When the neutral Mo vacancy (V_Mo) in tungsten molybdenum nitride W₃MoN₄ (Pmn2₁, #31) (32-atom cell) is calculated with MS-B86bl, the N(E) within ~0.4 eV of E_F is 0.439 states/eV per atom.